IrPt4 (I4/m, #87), +2% uniaxial strain along [110] by MACE-MPA-0 (machine-learned potential) -> ΔE vs. the undeformed cell 3.274 meV per atom, uniaxial normal stress (compression negative) 3.256 GPa
berndtite (SnS2) (P-3m1, #164), +1.2% shear strain between [0001] and [11-20] by SCAN+rVV10 -> ΔE vs. the undeformed cell 0.093 meV per atom, shear stress σs 0.123 GPa
Sn3Ge8Si (P3m1), +6.75% shear strain between [11-20] and [0001] by PET-MAD-S 1.6 (machine-learned potential) -> ΔE vs. the undeformed cell 10.30 meV per atom, shear stress σs 1.935 GPa
Cu2CdSiSTe2Se (Cm, #8), +1.2% shear strain between [100] and [010] by r²SCAN+SOC -> ΔE vs. the undeformed cell 0.173 meV per atom, shear stress σs 0.190 GPa
SbAsN6 (R3, #146), +1.5% uniaxial strain along [11-20] by GGA-PBEsol -> ΔE vs. the undeformed cell 0.627 meV per atom, uniaxial normal stress (compression negative) 1.151 GPa
Mg3SSe2 (Immm), +2% biaxial strain in the (001) plane by r²SCAN+rVV10 -> ΔE vs. the undeformed cell 7.297 meV per atom, mean biaxial stress (tension positive) 3.007 GPa
InAl3P2Sb2 (Cm, #8), +2.25% shear strain between [010] and [001] by LDA -> ΔE vs. the undeformed cell 1.371 meV per atom, shear stress σs 0.779 GPa
AlN (F-43m), -3% biaxial strain in the (001) plane by MEAM (force field) -> ΔE vs. the undeformed cell 12.98 meV per atom, mean biaxial stress (tension positive) -7.123 GPa
Cd2Zn3S2Se3 (R3m, #160), +1% biaxial strain in the (11-20) plane by Stillinger-Weber (force field) -> ΔE vs. the undeformed cell 1.830 meV per atom, mean biaxial stress (tension positive) 1.250 GPa
FeMn3B2 (Fmm2, #42), +2% biaxial strain in the (001) plane by PET-OMat-S (machine-learned potential) -> ΔE vs. the undeformed cell 7.825 meV per atom, mean biaxial stress (tension positive) 6.998 GPa
CsRbOsO2F4 (Cm, #8), +1.5% biaxial strain in the (001) plane by GGA-PBEsol -> ΔE vs. the undeformed cell 1.193 meV per atom, mean biaxial stress (tension positive) 0.711 GPa
In3Ga2As5 (R3m, #160), +3% biaxial strain in the (0001) plane by GGA-PBEsol -> ΔE vs. the undeformed cell 16.86 meV per atom, mean biaxial stress (tension positive) 3.321 GPa
ZnS (P3m1), +3.6% shear strain between [0001] and [1-100] by Stillinger-Weber (force field) -> ΔE vs. the undeformed cell 1.707 meV per atom, shear stress σs 0.798 GPa
ErPtBi (F-43m), +2% biaxial strain in the (001) plane, other dimensions held by CHGNet 0.3.0 (machine-learned potential) -> ΔE vs. the undeformed cell 11.53 meV per atom, mean biaxial stress (tension positive) 3.334 GPa
zinc-blende GaN, +2.4% shear strain between [110] and [001] by GFN1-xTB (tight binding) -> ΔE vs. the undeformed cell 1.623 meV per atom, shear stress σs 1.671 GPa
CaCuTeF (P4/nmm), +1.5% biaxial strain in the (001) plane by SevenNet-0 (machine-learned potential) -> ΔE vs. the undeformed cell 2.042 meV per atom, mean biaxial stress (tension positive) 1.087 GPa
Cs2PtF4Cl2 (I4/mmm, #139), +2% uniaxial strain along [001], other dimensions held by WC -> ΔE vs. the undeformed cell 0.619 meV per atom, uniaxial normal stress (compression negative) 0.436 GPa
SnSi7 (I-42m), -2% biaxial strain in the (001) plane by MACE-MPA-0 (machine-learned potential) -> ΔE vs. the undeformed cell 6.577 meV per atom, mean biaxial stress (tension positive) -2.346 GPa
Ag2HgSiSe3Te (Cm, #8), +1.5% biaxial strain in the (001) plane by r²SCAN -> ΔE vs. the undeformed cell 1.555 meV per atom, mean biaxial stress (tension positive) 0.601 GPa
Rb3RhH6 (Fm-3m), -2.4% uniaxial strain along [110] by r²SCAN -> ΔE vs. the undeformed cell 1.100 meV per atom, uniaxial normal stress (compression negative) -0.900 GPa
Ga2Al2P3Sb (R3m, #160), +6.75% shear strain between [0001] and [1-100] by MACE-MPA-0 (machine-learned potential) -> ΔE vs. the undeformed cell 10.87 meV per atom, shear stress σs 2.279 GPa
HP3-SiS2, +0.8% biaxial strain in the (110) plane by PET-OMAD-S+D3(BJ) (machine-learned potential) -> ΔE vs. the undeformed cell 0.559 meV per atom, mean biaxial stress (tension positive) 0.549 GPa
Al6N5P (P31m), -2.4% biaxial strain in the (0001) plane by LAK -> ΔE vs. the undeformed cell 18.84 meV per atom, mean biaxial stress (tension positive) -10.86 GPa
Ca3SiO (Imma, #74), -2% biaxial strain in the (001) plane by PET-MAD-S 1.6 (machine-learned potential) -> ΔE vs. the undeformed cell 7.878 meV per atom, mean biaxial stress (tension positive) -3.150 GPa